Simulation summary

r2SCAN run on sodium cadmium vanadium oxide NaCdVO₄ in Cmcm, temperature: 300 finished: lattice thermal conductivity along c at 300 K by the Boltzmann equation in r2SCAN = 2.79 W/(m K)
r2SCAN run on lithium zinc molybdenum nitride Li₂ZnMo₂N₄ in P6₃mc, temperature: 300 finished: lattice thermal conductivity along c at 300 K by the Boltzmann equation in r2SCAN = 1.70 W/(m K)